{"formula": "monoclinic GdGaO2", "sg": "C2/m, no. 12", "xc": "r²SCAN", "volume [Å³/atom]": 16.2}
{"formula": "Ba2FeCrO5", "sg": "P-6m2", "xc": "r2SCAN+U", "energy of formation [eV/atom]": -2.53}
{"formula": "cubic B2S3", "sg": "I213, no. 199", "xc": "r²SCAN", "electronic permittivity by r2SCAN": 1.80}
{"formula": "trigonal MnOs2B2", "sg": "P-3m1, no. 164", "case": "double counting: fixed, kelvin: 600", "xc": "r2SCAN+DMFT at 600 K with a fixed double counting, paramagnetic", "paramagnet's gap by DMFT [eV]": 0.0, "largest instantaneous local moment along one axis by DMFT [μB]": 3.54}